DFT results

According to HSE, V_Ga near the interface of pseudomorphic Al0.5Ga0.5N on GaN(0001) (1.0 Å from interface 2 into the Al0.5Ga0.5N facing the N-polar (000-1) face of GaN, bonded to 4 N) (remark: one site in one model; the defect moves or rebonds away from this site; this method missed its lab check) has a transition level above valence band of GaN (+3/0) of 0.62 eV, a transition level below conduction band of GaN (+3/0) of 2.59 eV, a transition level above valence band of Al0.5Ga0.5N (+3/0) of 0.98 eV and a transition level below conduction band of Al0.5Ga0.5N (+3/0) of 3.17 eV.

According to HISS, interstitial O near the interface of SiO2 on the polar faces of GaN (0.2 Å into the GaN from interface 1, the Ga face, (0001), of GaN against SiO2, bonded to 4 Ga at charge +2, bonded to 3 Ga at charge -2) (remark: one site in one model; not converged with the cell's size; its depth differs with its charge; the same calculation in HSE06 missed its lab check) has a transition level above valence band of GaN (0/-1) of 2.78 eV and a transition level above valence band of GaN (-1/-2) of 3.23 eV.